Calculations on the band of the rock of CH3 bonded to N (the 4th highest in wavenumber of 4 such; 3 modes per cell) at the reacting site after the step Hf-O-H* + SiH(NMe2)3 → Hf-O-SiH(NMe2)2* + HNMe2 (earlier: HfCl4 binds at O-H and loses Cl as HCl, then H2O replaces the grafted group's Cl with OH, releasing HCl (three times)) on α-cristobalite SiO₂(101) slab bearing 4.9 single silanols (≡Si-OH) per square nanometer of surface (computational cell 1.6 nm² in area) with rev-vdW-DF2 (remark: such values missed their lab check in r2SCAN+rVV10; the product may have lower forms) yield an intensity-weighted mean harmonic frequency of 1069 cm^-1.

With HSE06, we obtain for Li_{Ga}-In_{Ga} in wurtzite GaN (P6₃mc) (charge 0, spin 1, about C1 symmetry, nucleus: Li with 4 N at 1.91 to 2.26 Å, part of the defect, 2.26 Å from the atom with the most spin) a PAW-sphere p spin population of the atom of 0.006 electrons.

With r2SCAN+rVV10, we obtain for an Pd monomer at a B step, the kind with triangular microfacets, on Pd(111) (remark: the slab's magnetism may be an artefact) an adatom energy at the step bottom relative to the terrace of -0.775 eV.

Calculations on cubic SrTiO₃:Cl (Pm-3m) with Cl_O on 1.23% of O sites, 6.2×10²⁰ cm⁻³ (periodic neutral impurities, r2SCAN lattice of the undoped host, spin-orbit coupling neglected) with LAK on r2SCAN geometries (remark: not checked against measurements; forms that distort the whole host were lower) yield an EF − EC of 0.113 eV.

Calculations on a top Hf atom (originally bonded to 6 F) carrying 2 acac (the surface has 2 F fewer) on (1̄11) HfF₄ surface (periodic surface cell, 1.78 nm² in area) with r2SCAN+rVV10 yield a Bader charge of the Hf atom of 2.86 e, a Σq_Bader over the ligands of -1.16 e, an outward displacement of the Hf atom of 0.14 Å, a shortest hafnium–surface bond length of 2.19 Å and a number of surface atoms still bonded to the Hf atom of 4.

Calculations on the gas-phase reaction [Li(OMe)]2 → 2 Li(OMe) with a collision-limit estimate on r2SCAN-D4//PBE0-D3(BJ) (remark: not checked against measurements) yield a log10 k∞ (s⁻¹), upper bound, 400 °C of -1.3.

With binary-encounter-Bethe (BEB) theory on G0W0 levels//ωB97X-D3(BJ), we obtain for gaseous SOF2 (name: thionyl fluoride) (remark: not checked against measurements) a total ionisation cross section σ_ion for 200 eV electrons of 5.71 Å², a total ionisation cross section σ_ion for 500 eV electrons of 3.71 Å² and a total ionisation cross section σ_ion for 1000 eV electrons of 2.34 Å².

Calculations on an O atom (neighbours Ga at 1.81 Å (which has 4 O), In at 2.12 Å (6 O), In at 2.15 Å (6 O); 1.58 Å from the defect) at an O vacancy (charge +2; the missing O was bonded to 3 In and 1 Ga; nearest metals In at 2.0 Å, Ga at 2.2 Å, In at 2.4 Å, In at 2.8 Å and Zn at 3.5 Å) in reduced-density amorphous InGaZnO₄ (ρ = 4.75 g cm⁻³) with r2SCAN with half a core hole (remark: such values missed their lab check; a learned potential made the glass) yield an O K-edge XAS onset shift vs. the same atom in the defect-free structure of -0.36 eV and an O K-edge NEXAFS centroid shift referenced to the same atom without the defect of 0.09 eV.

Calculations on V_{Ga}-Si_{Ga} in ZB GaAs (charge -2, Cs symmetry, local vibrational mode: the 3rd highest of 3) with PBEsol at r2SCAN's lattice yield a harmonic mode frequency ω (64-site supercell, Brillouin zone sampled at one point) of 343 cm^-1.

Calculations on the elementary reaction SiH₃SiHSiH₃* → SiH₃SiH* + SiH₃* on the Sc–Si termination of ScSi(010) (indices for a cell with c < a < b) with rev-vdW-DF2 (remark: not checked against measurements) yield a reaction energy E_rxn, non-interacting separate adsorbates of -0.57 eV.

With rev-vdW-DF2 on r2SCAN+rVV10 geometries, we obtain for lone yttrium adatom on suspended monolayer 1H-WS₂ with one oxygen dopant replacing an S atom of the upper face (remark: not checked against measurements) an activation energy for passing through the sheet from above, starting from the landing site of 6.07 eV and an Ea for penetration of the sheet from below, from the landing site of 4.83 eV.

With r2SCAN+rVV10//rev-vdW-DF2, we obtain for the reaction CoCp2(g) + 20 H2O(g) → Co(s) + 10 CO2(g) + 25 H2(g) (remark: this method missed its lab check, putting depositions too far uphill) a ΔE_elec of reaction of 9.45 eV, a ΔrG at 200 °C, pi = 1 bar for every gas of -1.70 eV, a ΔrG at 300 °C, pi = 1 bar for every gas of -3.13 eV and a ΔrG at 400 °C, pi = 1 bar for every gas of -4.63 eV.

With CCSD(T)//ωB97X-D3(BJ), we obtain for the gas-phase reaction SiCl(CH₃)₂(NH₂) + NH₃ → SiCl(CH₃)(NH₂)₂ + CH₄ a heat of reaction ΔH at 298 K of -65.2 kJ/mol.

With r2SCAN+rVV10, we obtain for a bilayer of WSSe (Se-W-S from the bottom) on WSSe (S-W-Se from the bottom) sliding from AbA BcB to AbA CaC stacking (at +2% biaxial strain, sites lettered from the bottom, anions in capitals) (remark: not checked against measurements) an interlayer slip barrier per unit interface area of 1.472 meV/Å², a critical shear stress for interlayer sliding of 390 MPa, a 2D elastic coefficient C11 for an individual layer of 125.6 N/m and a 2D elastic coefficient C12 for an individual layer of 26.7 N/m.

With binary-encounter-Bethe (BEB) theory on G0W0 levels//ωB97X-D3(BJ), we obtain for gaseous S3 (name: trisulfur) (remark: not checked against measurements) a Maxwellian EII rate coefficient at kT_e = 2 eV of 4.9e-16 m³/s, a Maxwellian EII rate coefficient at kT_e = 3 eV of 3.6e-15 m³/s, a Maxwellian EII rate coefficient at kT_e = 5 eV of 2.1e-14 m³/s and a Maxwellian EII rate coefficient at kT_e = 10 eV of 9.4e-14 m³/s.

Calculations on intermetallic CoAl (Pm3̄m) (stretched equally in all directions within (100), thickness unconstrained) with r²SCAN (remark: run without spin, though a magnetic state lies lower at the highest stress; past the first instability in r2SCAN) yield a Co–Co distance for the most elongated neighbor pair under 18% biaxial strain of 3.327 Å, a Co–Co distance for the most elongated neighbor pair under 20% biaxial strain of 3.384 Å, a Co–Co distance for the most elongated neighbor pair under 22% biaxial strain of 3.440 Å and a Co–Co distance for the most elongated neighbor pair under 24% biaxial strain of 3.497 Å.

Calculations on an O atom (bonded to 3 Ga; 2.84 Å from the defect) at an O vacancy holding one H (charge -1; as H on metal; the missing O was bonded to 2 Ga and 1 Zn; nearest metals Ga at 1.4 Å, Zn at 1.8 Å, Ga at 2.2 Å, Ga at 3.1 Å and Ga at 3.2 Å) in a-GaZnO (Ga:Zn = 2:1) with LAK on r2SCAN geometries (remark: such values missed their lab check; a learned potential made the glass; metals trap two of the electrons) yield a ¹⁷O quadrupolar coupling constant C_Q of 5.89 MHz.

Calculations on the gas-phase reaction Hf(tBu)(OMe)3 → Hf(OMe)3 + tBu with PBE0-D3(BJ) (remark: not checked against measurements) yield a reaction entropy at 298 K and 1 bar of 203 J/(mol K).

Calculations on In_{Si}-Au_{Si} in Si-I (charge +1, spin 1/2, about Cs symmetry, nucleus: Au with 3 Si at 2.40 to 2.43 Å and 1 In at 2.73 Å, part of the defect, 2.4 Å from the atom with the most spin) with HSE06 (remark: transition-metal guests' couplings missed their lab check) yield a ¹⁹⁷Au principal hyperfine coupling constant of smallest magnitude of -6.73 MHz, an intermediate-magnitude principal value of the ¹⁹⁷Au hyperfine tensor of -51.1 MHz, a largest-magnitude ¹⁹⁷Au hyperfine A-tensor eigenvalue of -58.7 MHz and a core-polarization term of ¹⁹⁷Au A_iso of -1.28 MHz.

Calculations on Ruᵢ in ordered In₀.₂₅Al₀.₇₅As (P4̄3m) (atomically ordered alloy) with HSE06 (remark: a lower state may be missing; less sure for a partly filled d or f shell; a charge may not be stable; this method missed its lab check) yield a (0/-2) transition level above the valence band of 2.02 eV and a (0/-2) transition level below the conduction band of 0.13 eV.

Calculations on Mgᵢ in rhombohedral Bi₂Se₃ (R3̄m) (chemical potentials referenced to the elemental phases) with HSE06 (remark: a lower state may be missing; not checked against measurements) yield an energy of defect formation with the Fermi level at the gap centre of -2.05 eV, a most stable charge state with the Fermi level at midgap of 2 e and a formation energy E_f of the defect with charge +2 for a Fermi level at the top of the valence band of -2.89 eV.

Calculations on Ge-substituted InN (P63mc, In-site dopant fraction 1.39%, dopant density 4.5×10²⁰ cm⁻³) (neutral dopants arranged periodically, cell fixed to the undoped r2SCAN cell) with r²SCAN (remark: the same calculation in HSE06 missed its lab check) yield a relative change in optical effective mass due to spin-orbit coupling for the undoped host with rigid bands at the same electron density of 0.0 %.

With HSE06 ΔSCF on r2SCAN+rVV10 geometries, we obtain for an O atom (bonded to C, and to Hf of the surface) of intact adsorbed acetone on fluorinated m-HfO₂(1̄11) at a coverage of 18.3 F atoms nm⁻² (coverage 0.76 × 10¹⁴ cm⁻²) (remark: not checked against measurements; the surface is metastable, as it has a lower form; a bond of the surface opens) a core-level O 1s binding-energy shift (relative to O bonded to C in gaseous acetone) of 1.67 eV.

Calculations on an extra Co atom in amorphous Nb2O5 (mean over cells' lowest sites) with r2SCAN+rVV10 on r2SCAN geometries (remark: not checked against measurements; a learned potential made the glass; charge or spin leaves the guest in some cells; an electronic state is unsure) yield a (+1/0) donor level above the valence band of 2.91 eV.